Simulation summary

RuCoSrO$_6$ (P312, #149) / r²SCAN+U and HSE06 / largest longitudinal component of the piezoelectric stress tensor in any direction: 0.32 C/m2 / effective d$_{33}$ along the optimum direction: 4.1 pC/N / maximum shear piezoelectric coefficient d: 9.6 pC/N / magnitude of d$_h$: 0.0 pC/N / maximum longitudinal piezoelectric voltage coefficient: 29.5 mV m/N / largest squared electromechanical coupling coefficient for thickness vibration: 0.3 %
Ge (P4$_3$2$_1$2, #96) / DFT-r2SCAN / largest longitudinal component of the piezoelectric stress tensor in any direction: 0.00 C/m2 / effective d$_{33}$ along the optimum direction: 0.0 pC/N / maximum shear piezoelectric coefficient d: 3.6 pC/N / magnitude of d$_h$: 0.0 pC/N / maximum longitudinal piezoelectric voltage coefficient: 0.0 mV m/N / largest squared electromechanical coupling coefficient for thickness vibration: 0.0 %
BaAu2SnS4 (C2221) / r²SCAN+rVV10 and r²SCAN / largest longitudinal component of the piezoelectric stress tensor in any direction: 0.02 C/m2 / effective d$_{33}$ along the optimum direction: 0.6 pC/N / maximum shear piezoelectric coefficient d: 4.5 pC/N / magnitude of d$_h$: 0.0 pC/N / maximum longitudinal piezoelectric voltage coefficient: 5.8 mV m/N / largest squared electromechanical coupling coefficient for thickness vibration: 0.0 %
AlCuTeS (Cc, #9) / DFT-r2SCAN / largest longitudinal component of the piezoelectric stress tensor in any direction: 0.16 C/m2 / effective d$_{33}$ along the optimum direction: 2.1 pC/N / maximum shear piezoelectric coefficient d: 2.9 pC/N / magnitude of d$_h$: 0.7 pC/N / maximum longitudinal piezoelectric voltage coefficient: 24.8 mV m/N / largest squared electromechanical coupling coefficient for thickness vibration: 0.3 %
V$_2$OF$_7$ (Cm, #8) / r²SCAN+U+rVV10 and HSE06 / largest longitudinal component of the piezoelectric stress tensor in any direction: 1.11 C/m2 / effective d$_{33}$ along the optimum direction: 31.9 pC/N / maximum shear piezoelectric coefficient d: 29.0 pC/N / magnitude of d$_h$: 30.9 pC/N / maximum longitudinal piezoelectric voltage coefficient: 185 mV m/N / largest squared electromechanical coupling coefficient for thickness vibration: 18.6 %
Ca3La3(BO3)5 (P63mc) / DFT-r2SCAN / largest longitudinal component of the piezoelectric stress tensor in any direction: 0.07 C/m2 / effective d$_{33}$ along the optimum direction: 0.4 pC/N / maximum shear piezoelectric coefficient d: 0.9 pC/N / magnitude of d$_h$: 0.3 pC/N / maximum longitudinal piezoelectric voltage coefficient: 3.6 mV m/N / largest squared electromechanical coupling coefficient for thickness vibration: 0.0 %
AgCuCdSiSe4 (I-4) / DFT-r2SCAN / largest longitudinal component of the piezoelectric stress tensor in any direction: 0.21 C/m2 / effective d$_{33}$ along the optimum direction: 4.1 pC/N / maximum shear piezoelectric coefficient d: 8.1 pC/N / magnitude of d$_h$: 0.0 pC/N / maximum longitudinal piezoelectric voltage coefficient: 41.0 mV m/N / largest squared electromechanical coupling coefficient for thickness vibration: 0.5 %
CaCO$_3$ (P321, #150) / DFT-r2SCAN / largest longitudinal component of the piezoelectric stress tensor in any direction: 0.10 C/m2 / effective d$_{33}$ along the optimum direction: 4.9 pC/N / maximum shear piezoelectric coefficient d: 18.7 pC/N / magnitude of d$_h$: 0.0 pC/N / maximum longitudinal piezoelectric voltage coefficient: 58.0 mV m/N / largest squared electromechanical coupling coefficient for thickness vibration: 0.1 %
InLaO$_3$ (P6$_3$cm, #185) / DFT-r2SCAN / largest longitudinal component of the piezoelectric stress tensor in any direction: 0.28 C/m2 / effective d$_{33}$ along the optimum direction: 2.7 pC/N / maximum shear piezoelectric coefficient d: 3.0 pC/N / magnitude of d$_h$: 0.1 pC/N / maximum longitudinal piezoelectric voltage coefficient: 20.6 mV m/N / largest squared electromechanical coupling coefficient for thickness vibration: 0.3 %
ZnMg$_3$Se$_4$ (P-43m, #215) / r²SCAN+rVV10 and r²SCAN / largest longitudinal component of the piezoelectric stress tensor in any direction: 0.24 C/m2 / effective d$_{33}$ along the optimum direction: 4.3 pC/N / maximum shear piezoelectric coefficient d: 7.4 pC/N / magnitude of d$_h$: 0.0 pC/N / maximum longitudinal piezoelectric voltage coefficient: 64.7 mV m/N / largest squared electromechanical coupling coefficient for thickness vibration: 0.9 %
Mo$_4$La$_5$O$_{16}$ (P1, #1) / r²SCAN+U and PBEsol+U / largest longitudinal component of the piezoelectric stress tensor in any direction: 0.29 C/m2 / effective d$_{33}$ along the optimum direction: 2.7 pC/N / maximum shear piezoelectric coefficient d: 5.6 pC/N / magnitude of d$_h$: 0.3 pC/N / maximum longitudinal piezoelectric voltage coefficient: 9.4 mV m/N / largest squared electromechanical coupling coefficient for thickness vibration: 0.1 %
CuAg$_5$F$_8$ (I-4, #82) / r²SCAN and HSE06 / largest longitudinal component of the piezoelectric stress tensor in any direction: 0.20 C/m2 / effective d$_{33}$ along the optimum direction: 5.8 pC/N / maximum shear piezoelectric coefficient d: 21.1 pC/N / magnitude of d$_h$: 0.0 pC/N / maximum longitudinal piezoelectric voltage coefficient: 46.2 mV m/N / largest squared electromechanical coupling coefficient for thickness vibration: 0.4 %
Cd$_4$HgS$_5$ (R3m, #160) / r²SCAN+rVV10 and r²SCAN / largest longitudinal component of the piezoelectric stress tensor in any direction: 0.49 C/m2 / effective d$_{33}$ along the optimum direction: 10.5 pC/N / maximum shear piezoelectric coefficient d: 18.4 pC/N / magnitude of d$_h$: 0.1 pC/N / maximum longitudinal piezoelectric voltage coefficient: 98.1 mV m/N / largest squared electromechanical coupling coefficient for thickness vibration: 2.5 %
SrNi$_3$C$_4$O$_{12}$ (R32, #155) / r²SCAN+U and HSE06 / largest longitudinal component of the piezoelectric stress tensor in any direction: 0.48 C/m2 / effective d$_{33}$ along the optimum direction: 7.7 pC/N / maximum shear piezoelectric coefficient d: 18.2 pC/N / magnitude of d$_h$: 0.0 pC/N / maximum longitudinal piezoelectric voltage coefficient: 96.0 mV m/N / largest squared electromechanical coupling coefficient for thickness vibration: 1.4 %
IrVGe (F-43m, #216) / DFT-r2SCAN / largest longitudinal component of the piezoelectric stress tensor in any direction: 0.96 C/m2 / effective d$_{33}$ along the optimum direction: 5.2 pC/N / maximum shear piezoelectric coefficient d: 9.1 pC/N / magnitude of d$_h$: 0.0 pC/N / maximum longitudinal piezoelectric voltage coefficient: 14.9 mV m/N / largest squared electromechanical coupling coefficient for thickness vibration: 0.8 %
ZrSrTeO$_6$ (P312, #149) / DFT-r2SCAN / largest longitudinal component of the piezoelectric stress tensor in any direction: 0.21 C/m2 / effective d$_{33}$ along the optimum direction: 2.3 pC/N / maximum shear piezoelectric coefficient d: 4.8 pC/N / magnitude of d$_h$: 0.0 pC/N / maximum longitudinal piezoelectric voltage coefficient: 20.8 mV m/N / largest squared electromechanical coupling coefficient for thickness vibration: 0.2 %
MnNd$_4$OSe$_6$ (P6$_3$mc, #186) / r²SCAN and PBEsol+U / largest longitudinal component of the piezoelectric stress tensor in any direction: 0.50 C/m2 / effective d$_{33}$ along the optimum direction: 7.2 pC/N / maximum shear piezoelectric coefficient d: 17.3 pC/N / magnitude of d$_h$: 2.6 pC/N / maximum longitudinal piezoelectric voltage coefficient: 33.8 mV m/N / largest squared electromechanical coupling coefficient for thickness vibration: 1.1 %
B$_4$C (Cm, #8) / DFT-r2SCAN / largest longitudinal component of the piezoelectric stress tensor in any direction: 0.31 C/m2 / effective d$_{33}$ along the optimum direction: 0.9 pC/N / maximum shear piezoelectric coefficient d: 1.8 pC/N / magnitude of d$_h$: 0.2 pC/N / maximum longitudinal piezoelectric voltage coefficient: 12.3 mV m/N / largest squared electromechanical coupling coefficient for thickness vibration: 0.3 %
NiGeO$_2$ (P1, #1) / r²SCAN+U and HSE06 / largest longitudinal component of the piezoelectric stress tensor in any direction: 3.01 C/m2 / effective d$_{33}$ along the optimum direction: 41.9 pC/N / maximum shear piezoelectric coefficient d: 127 pC/N / magnitude of d$_h$: 90.7 pC/N / maximum longitudinal piezoelectric voltage coefficient: 244 mV m/N / largest squared electromechanical coupling coefficient for thickness vibration: 20.4 %
Ga$_2$Cu$_2$Se$_3$S (C2, #5) / DFT-r2SCAN / largest longitudinal component of the piezoelectric stress tensor in any direction: 0.07 C/m2 / effective d$_{33}$ along the optimum direction: 0.6 pC/N / maximum shear piezoelectric coefficient d: 0.8 pC/N / magnitude of d$_h$: 0.8 pC/N / maximum longitudinal piezoelectric voltage coefficient: 5.6 mV m/N / largest squared electromechanical coupling coefficient for thickness vibration: 0.0 %
V$_2$ZrCaO$_8$ (I-4m2, #119) / DFT-r2SCAN / largest longitudinal component of the piezoelectric stress tensor in any direction: 0.01 C/m2 / effective d$_{33}$ along the optimum direction: 0.2 pC/N / maximum shear piezoelectric coefficient d: 1.2 pC/N / magnitude of d$_h$: 0.0 pC/N / maximum longitudinal piezoelectric voltage coefficient: 1.5 mV m/N / largest squared electromechanical coupling coefficient for thickness vibration: 0.0 %
Ga$_5$As$_3$Se$_3$ (Pmm2, #25) / r²SCAN+rVV10 and r²SCAN / largest longitudinal component of the piezoelectric stress tensor in any direction: 0.25 C/m2 / effective d$_{33}$ along the optimum direction: 2.6 pC/N / maximum shear piezoelectric coefficient d: 5.3 pC/N / magnitude of d$_h$: 1.2 pC/N / maximum longitudinal piezoelectric voltage coefficient: 23.2 mV m/N / largest squared electromechanical coupling coefficient for thickness vibration: 0.5 %
MgBeS2 (Cm) / DFT-r2SCAN / largest longitudinal component of the piezoelectric stress tensor in any direction: 0.25 C/m2 / effective d$_{33}$ along the optimum direction: 2.9 pC/N / maximum shear piezoelectric coefficient d: 8.1 pC/N / magnitude of d$_h$: 0.6 pC/N / maximum longitudinal piezoelectric voltage coefficient: 43.2 mV m/N / largest squared electromechanical coupling coefficient for thickness vibration: 0.7 %
Zr$_3$Sr$_5$F$_{22}$ (P2$_1$2$_1$2, #18) / DFT-r2SCAN / largest longitudinal component of the piezoelectric stress tensor in any direction: 0.02 C/m2 / effective d$_{33}$ along the optimum direction: 0.2 pC/N / maximum shear piezoelectric coefficient d: 3.0 pC/N / magnitude of d$_h$: 0.0 pC/N / maximum longitudinal piezoelectric voltage coefficient: 2.7 mV m/N / largest squared electromechanical coupling coefficient for thickness vibration: 0.0 %
BaSc2O(BO3)2 (R32) / DFT-r2SCAN / largest longitudinal component of the piezoelectric stress tensor in any direction: 0.29 C/m2 / effective d$_{33}$ along the optimum direction: 4.9 pC/N / maximum shear piezoelectric coefficient d: 16.8 pC/N / magnitude of d$_h$: 0.0 pC/N / maximum longitudinal piezoelectric voltage coefficient: 78.9 mV m/N / largest squared electromechanical coupling coefficient for thickness vibration: 1.2 %
SrAl12O19 (P63mc) / DFT-r2SCAN / largest longitudinal component of the piezoelectric stress tensor in any direction: 1.07 C/m2 / effective d$_{33}$ along the optimum direction: 3.9 pC/N / maximum shear piezoelectric coefficient d: 3.6 pC/N / magnitude of d$_h$: 2.5 pC/N / maximum longitudinal piezoelectric voltage coefficient: 34.5 mV m/N / largest squared electromechanical coupling coefficient for thickness vibration: 3.3 %
CdAs2 (I4122) / r²SCAN+rVV10 and r²SCAN / largest longitudinal component of the piezoelectric stress tensor in any direction: 0.00 C/m2 / effective d$_{33}$ along the optimum direction: 0.0 pC/N / maximum shear piezoelectric coefficient d: 5.8 pC/N / magnitude of d$_h$: 0.0 pC/N / maximum longitudinal piezoelectric voltage coefficient: 0.0 mV m/N / largest squared electromechanical coupling coefficient for thickness vibration: 0.0 %
MgSrBaAsP (Cmc2$_1$, #36) / r²SCAN+rVV10 and r²SCAN / largest longitudinal component of the piezoelectric stress tensor in any direction: 0.48 C/m2 / effective d$_{33}$ along the optimum direction: 13.4 pC/N / maximum shear piezoelectric coefficient d: 22.0 pC/N / magnitude of d$_h$: 3.0 pC/N / maximum longitudinal piezoelectric voltage coefficient: 95.2 mV m/N / largest squared electromechanical coupling coefficient for thickness vibration: 2.9 %
GaScZn$_3$O$_6$ (R3m, #160) / DFT-r2SCAN / largest longitudinal component of the piezoelectric stress tensor in any direction: 0.36 C/m2 / effective d$_{33}$ along the optimum direction: 2.1 pC/N / maximum shear piezoelectric coefficient d: 3.2 pC/N / magnitude of d$_h$: 0.3 pC/N / maximum longitudinal piezoelectric voltage coefficient: 19.1 mV m/N / largest squared electromechanical coupling coefficient for thickness vibration: 0.4 %
CuLa$_3$SiSe$_7$ (P6$_3$, #173) / r²SCAN+rVV10 and r²SCAN / largest longitudinal component of the piezoelectric stress tensor in any direction: 0.48 C/m2 / effective d$_{33}$ along the optimum direction: 10.5 pC/N / maximum shear piezoelectric coefficient d: 14.1 pC/N / magnitude of d$_h$: 1.6 pC/N / maximum longitudinal piezoelectric voltage coefficient: 70.7 mV m/N / largest squared electromechanical coupling coefficient for thickness vibration: 1.8 %
Fe$_2$SeS$_3$ (Pm, #6) / DFT-r2SCAN / largest longitudinal component of the piezoelectric stress tensor in any direction: 0.19 C/m2 / effective d$_{33}$ along the optimum direction: 0.5 pC/N / maximum shear piezoelectric coefficient d: 0.7 pC/N / magnitude of d$_h$: 0.7 pC/N / maximum longitudinal piezoelectric voltage coefficient: 2.7 mV m/N / largest squared electromechanical coupling coefficient for thickness vibration: 0.0 %
I-WCu$_2$S$_4$ / r²SCAN+rVV10 and r²SCAN / largest longitudinal component of the piezoelectric stress tensor in any direction: 0.02 C/m2 / effective d$_{33}$ along the optimum direction: 1.0 pC/N / maximum shear piezoelectric coefficient d: 3.3 pC/N / magnitude of d$_h$: 0.0 pC/N / maximum longitudinal piezoelectric voltage coefficient: 17.9 mV m/N / largest squared electromechanical coupling coefficient for thickness vibration: 0.0 %